Task: estimate the optB88-vdW//rev-vdW-DF2 result for the reaction Rh(acac)3* → Rh(CH3C(O)CHC(CH2)O)(acac)2* + H* on Rh(111) precovered with 1.3 acac per nm² (1.57 nm² cell, acac: acetylacetonate) (remark: the same calculation in rev-vdW-DF2 missed its lab check on clean surfaces' barriers).
Answer: E_a from the adsorbed reactant 0.51 eV and ΔE_a,app (covered − clean), with gas-phase reference states 0.47 eV

Q: What does optB88-vdW//rev-vdW-DF2 give for the reaction Ru(C2H4)Cp(CO)2* → RuCp(CO)2* + C2H4* on Ru(10-15) (remark: the same calculation in rev-vdW-DF2 missed its lab check; the saddle is mainly another motion than the bond's breaking)?
A: The E_a from the adsorbed reactant is 0.03 eV.

Q: What does r²SCAN+rVV10//rev-vdW-DF2 give for CHNH2* → NH2* + CH* on the N-terminated ε-TaN(10-11) surface (remark: the same calculation in rev-vdW-DF2 missed its lab check)?
A: The E_a from the adsorbed reactant is 0.43 eV.

Task: estimate the rev-vdW-DF2 result for the reaction Mo(acac)2* → Mo(CH3C(O)CHC(CH2)O)(acac)* + H* on Mo(321) (acac: acetylacetonate) (remark: this method missed its lab check).
Answer: E_a from the adsorbed reactant 0.11 eV

Task: estimate the rev-vdW-DF2 result for the conversion of surface-bound SiClOC(CH3)(CHC(CH3)(O)) to surface-bound SiOC(CH3)(CHC(CH3)(O)) plus one Cl adatom on the silicon-terminated (011) face of MnP-type RhSi (b the shortest axis, c the longest) (remark: this method missed its lab check).
Answer: E_a from the adsorbed reactant 0.46 eV

Q: What does rev-vdW-DF2 give for the reaction Mo(N(CH3)2)* → Mo* + N(CH3)2* on Si-terminated tetragonal MoSi2(112) (remark: this method missed its lab check; the saddle has no imaginary mode on a rigid slab; the barrier may be too low, as DFT didn't follow the whole path)?
A: The E_a from the adsorbed reactant is 0.97 eV.

Task: estimate the optB88-vdW//rev-vdW-DF2 result for loss of one F atom from adsorbed AlH(CH3)2F to the surface, forming AlH(CH3)2* and F*, on Al-terminated RuAl(100) (remark: the same calculation in rev-vdW-DF2 missed its lab check).
Answer: E_a from the adsorbed reactant 0.49 eV

Task: estimate the rev-vdW-DF2 result for the decomposition of Ti(CH3)2* into Ti(CH3)* + CH3* on the Si-terminated (021) facet of TiSi2 in the C49 structure (cell axes a < c < b) (remark: this method missed its lab check; a bond is so stretched that an adsorbate may be little more than its pieces; the path may not begin at the reactant's pose; DFT didn't follow the whole path).
Answer: E_a from the adsorbed reactant 0.17 eV

Q: What does optB88-vdW//rev-vdW-DF2 give for loss of one Cl atom from adsorbed Ta(CH3)Cl to the surface, forming Ta(CH3)* and Cl*, on Si-terminated TaSi2(10-12) (remark: the same calculation in rev-vdW-DF2 missed its lab check)?
A: The E_a from the adsorbed reactant is 0.68 eV.

Q: What does r²SCAN+rVV10//rev-vdW-DF2 give for CH3CH2CH* ⟶ CH3CH2C* + H* at the Si-terminated (011) facet of PtSi (lattice constants b < a < c) (remark: the same calculation in rev-vdW-DF2 missed its lab check)?
A: The E_a from the adsorbed reactant is 1.62 eV.

Q: What does optB88-vdW//rev-vdW-DF2 give for PF* + * → F* + P* on Al/Ir-terminated IrAl(110), with * a surface site (remark: the same calculation in rev-vdW-DF2 missed its lab check; an adsorbate has partly split; the saddle has no imaginary mode on a rigid slab; the saddle is mainly another motion than the bond's breaking)?
A: The E_a from the adsorbed reactant is 0.21 eV.

Task: estimate the r²SCAN+rVV10//rev-vdW-DF2 result for SiCl2I* dissociation to SiCl2* + I* on Ni-terminated δ-Ni2Si(100) (cell axes ordered b < a < c) (remark: the same calculation in rev-vdW-DF2 missed its lab check; a bond is so stretched that an adsorbate may be little more than its pieces).
Answer: E_a from the adsorbed reactant 0.29 eV

Task: estimate the r²SCAN+rVV10//rev-vdW-DF2 result for the reaction Si(CH3)2(N(C(CH3)(NCH3))(CH3))* → Me-amd* + Si(CH3)2* on Ir(111) (Me-amd: N,N'-dimethylacetamidinate) (remark: the same calculation in rev-vdW-DF2 missed its lab check).
Answer: E_a from the adsorbed reactant 0.32 eV

Task: estimate the optB88-vdW//rev-vdW-DF2 result for the reaction CH3C(CH)NCCH2* → CH3CCH* + CH2CN* on Si-terminated CoSi2(111) (remark: the same calculation in rev-vdW-DF2 missed its lab check).
Answer: E_a from the adsorbed reactant 1.19 eV

Task: estimate the optB88-vdW//rev-vdW-DF2 result for CH2C(CH2)N(a) → CH2C(CH)N(a) + H(a) on the Al-terminated (001) face of θ-CuAl2 (remark: the same calculation in rev-vdW-DF2 missed its lab check; the surface itself rearranges).
Answer: E_a from the adsorbed reactant 1.98 eV

Q: What does r²SCAN+rVV10//rev-vdW-DF2 give for the reaction CH2CHCHC* → CHCHCHC* + H* on Si-terminated ZrSi2(021) (axes c < a < b) (remark: the same calculation in rev-vdW-DF2 missed its lab check)?
A: The E_a from the adsorbed reactant is 1.22 eV.

Task: estimate the RPBE//rev-vdW-DF2 result for the reaction SiCl3OC(CH3)(CHC(CH3)(O))* → acac* + SiCl3* on Co/Si-terminated CoSi(100) (acac: acetylacetonate) (remark: a lower, chelated state may have been missed; only an estimate, as no saddle converged).
Answer: E_a from the adsorbed reactant 0.79 eV

Q: What does rev-vdW-DF2 give for the loss of one H atom from adsorbed CH2C(O)CHCO to the Co(0001) surface, leaving CHC(O)CHCO* and H* (remark: this method missed its lab check)?
A: The E_a from the adsorbed reactant is 0.81 eV.

Task: estimate the r²SCAN+rVV10//rev-vdW-DF2 result for loss of one H atom from adsorbed TaHF4 to the surface, forming TaF4* and H*, on Al-terminated Al3Ta(110) (remark: the same calculation in rev-vdW-DF2 missed its lab check; the top lies below the separated reactants or products).
Answer: E_a from the adsorbed reactant 0.33 eV

Task: estimate the r²SCAN+rVV10//rev-vdW-DF2 result for loss of one H atom from adsorbed CH3CHCH2 to the surface, forming CH3CHCH* and H*, on Si-terminated NbSi2(10-12) (remark: the same calculation in rev-vdW-DF2 missed its lab check).
Answer: E_a from the adsorbed reactant 0.93 eV and E_TS relative to the gas-phase reactant -0.34 eV

Task: estimate the r²SCAN+rVV10//rev-vdW-DF2 result for splitting of SiHN(CH3)2* into co-products N(CH3)2* and SiH* on the (110) face of tungsten (remark: the same calculation in rev-vdW-DF2 missed its lab check).
Answer: E_a from the adsorbed reactant 0.33 eV

Task: estimate the optB88-vdW//rev-vdW-DF2 result for the elementary step (CH3)2NNH2* → N(CH3)2* + NH2* on TiN(100) with mixed N/Ti termination (remark: the same calculation in rev-vdW-DF2 missed its lab check).
Answer: E_a from the adsorbed reactant 0.35 eV and E_TS relative to the gas-phase reactant -0.91 eV

Task: estimate the r²SCAN+rVV10//rev-vdW-DF2 result for loss of one Cl atom from adsorbed SiCl3N(CH3)2 to the surface, forming SiCl2N(CH3)2* and Cl*, on Si-terminated Mo3Si(110) (remark: the same calculation in rev-vdW-DF2 missed its lab check; an adsorbed state has a lower form, perhaps behind a barrier).
Answer: E_a from the adsorbed reactant 0.47 eV

Task: estimate the optB88-vdW//rev-vdW-DF2 result for SiF2I* → SiF2* + I* on Ru/Si-terminated RuSi(110) with the CsCl structure (remark: the same calculation in rev-vdW-DF2 missed its lab check).
Answer: E_a from the adsorbed reactant 0.26 eV

Q: What does rev-vdW-DF2 give for the reaction ScCpCl* → Sc(Cp)* + Cl* on Sc/Si-terminated ScSi(010) (axes c < a < b) (remark: this method missed its lab check; the program warned about an electronic state)?
A: The E_a from the adsorbed reactant is 0.86 eV.

Q: What does r²SCAN+rVV10//rev-vdW-DF2 give for the reaction Mo((CH3)3CNH)((CH3)3CN)(NH2)* → Mo((CH3)3CN)(NH2)* + (CH3)3CNH* on Mo/N-terminated β-Mo2N(001) (remark: the same calculation in rev-vdW-DF2 missed its lab check; the program warned about an electronic state)?
A: The E_a from the adsorbed reactant is 0.69 eV.

Q: What does RPBE//rev-vdW-DF2 give for the reaction Al(C2H5)3* → Al(C2H5)2* + C2H5* on Al/Ni-terminated NiAl(110) precovered with 6.4 Cl per nm² (0.94 nm² cell) (remark: the layer rearranges into a higher form than its reference, and a lower one may exist; it may split as it lands; the search may have missed a lower arrangement of the layer; the reactant is unbound in this method, so this means little)?
A: The E_a from the adsorbed reactant is 0.87 eV.

Task: estimate the RPBE//rev-vdW-DF2 result for the dissociation of adsorbed CH3CH2CH2 into adsorbed CH3CH2CH and H on the Al/Sc-terminated Al3Sc(111) surface.
Answer: E_a from the adsorbed reactant 1.06 eV